compound, symmetry, system, functional, result, measured
orthorhombic AgAsF4, Cmmm, -, DFT-PBEsol, density 4.581 g/cm³; mean distance to the nearest neighbour 2.095 Å; lattice constant a 7.425 Å; lattice constant b 7.661 Å; lattice constant c 3.298 Å; mean distance from the As site to its 6 nearest neighbours 2.077 Å, -
rhombohedral AlGaIn2Sb4, R3m, -, DFT-PBEsol, density 5.314 g/cm³; mean distance to the nearest neighbour 2.712 Å; lattice constant a 4.479 Å; lattice constant c 43.88 Å; mean distance from the Sb site to its 4 nearest neighbours 2.744 Å, -
GaAl2As3, Imm2, -, DFT-r2SCAN, density 4.223 g/cm³; mean distance to the nearest neighbour 2.456 Å; lattice constant a 4.016 Å; lattice constant b 12.04 Å; lattice constant c 5.669 Å; mean distance from the As site to its 4 nearest neighbours 2.457 Å, -
orthorhombic ScB3N4, Pmm2, -, rev-vdW-DF2, density 2.607 g/cm³; mean distance to the nearest neighbour 1.523 Å; lattice constant a 2.663 Å; lattice constant b 6.244 Å; lattice constant c 5.111 Å; mean distance from the Sc site to its 3 nearest neighbours 1.850 Å, -
Ti, Fm-3m, -, DFT-PBEsol, density 4.792 g/cm³; mean distance to the nearest neighbour 2.863 Å; lattice constant a 4.048 Å; mean distance from the Ti site to its 12 nearest neighbours 2.863 Å, "Ti (P63/mmc): density 4.5 g/cm³ (wire); Ti (fcc, Fm-3m): a = 4.02 Å (film, nanostructure, nanocrystalline, initial growth stage, ion-beam sputtered)"
hexagonal Hf3Si3N8, P-6, -, DFT-r2SCAN, density 6.479 g/cm³; mean distance to the nearest neighbour 1.824 Å; lattice constant a 8.301 Å; lattice constant c 3.143 Å; mean distance from the Hf site to its 4 nearest neighbours 2.016 Å, -
monoclinic AlGa2InP4, Cm, -, DFT (LDA), density 4.006 g/cm³; mean distance to the nearest neighbour 2.362 Å; lattice constant a 14.48 Å; lattice constant b 3.884 Å; lattice constant c 6.746 Å; β of the conventional cell 117.7 °, -
In5PAs4, Cm, -, DFT-r2SCAN, density 5.381 g/cm³; mean distance to the nearest neighbour 2.612 Å; lattice constant a 14.23 Å; lattice constant b 4.293 Å; lattice constant c 10.51 Å; β of the conventional cell 119.5 °, -
orthorhombic Li2NaTlCl6, Pmm2, 4.5 GPa, DFT-PBEsol, density 3.783 g/cm³; mean distance to the nearest neighbour 2.404 Å; mean distance from the Tl site to its 12 nearest neighbours 3.100 Å, -
La2AlRuS6, P4/mmm, -, DFT (LDA), density 5.163 g/cm³; mean distance to the nearest neighbour 2.474 Å; lattice constant a 4.555 Å; lattice constant c 9.276 Å; mean distance from the S site to its 2 nearest neighbours 2.291 Å, -
trigonal MoHfCAs, P3m1, -, DFT (LDA), density 10.79 g/cm³; mean distance to the nearest neighbour 2.318 Å; lattice constant a 3.129 Å; lattice constant c 6.556 Å; mean distance from the As site to its 6 nearest neighbours 2.625 Å, -
rhombohedral Bi, -, -, DFT-PBEsol, density 10.09 g/cm³; mean distance to the nearest neighbour 3.079 Å; lattice constant a 4.527 Å; lattice constant c 11.62 Å; mean distance from the Bi site to its 3 nearest neighbours 3.079 Å, "density 9.8 g/cm³ (native bismuth), a = 4.546, c = 11.862 Å (rhombohedral, 298 K, hexagonal axes)"
tetragonal Au, I4/mmm, -, DFT-PBEsol, density 18.83 g/cm³; mean distance to the nearest neighbour 2.839 Å; lattice constant a 3.430 Å; lattice constant c 2.952 Å; mean distance from the Au site to its 14 nearest neighbours 3.024 Å, Au (Fm-3m): density 19.3 g/cm³ (pure)
monoclinic W2S3Se, Cm, -, PBE+D3(BJ), density 8.364 g/cm³; mean distance to the nearest neighbour 2.426 Å; lattice constant a 12.39 Å; lattice constant b 3.187 Å; lattice constant c 5.515 Å; β of the conventional cell 98.38 °, -
tetragonal PbCdS2, P4/mmm, -, DFT-PBEsol, density 7.688 g/cm³; mean distance to the nearest neighbour 2.997 Å; lattice constant a 4.891 Å; lattice constant c 3.464 Å; mean distance from the Pb site to its 4 nearest neighbours 2.997 Å, -
trigonal Zn2Al2La, P-3m1, -, DFT-PBE, density 4.697 g/cm³; mean distance to the nearest neighbour 2.679 Å; lattice constant a 4.333 Å; lattice constant c 7.039 Å; mean distance from the Zn site to its 4 nearest neighbours 2.580 Å, -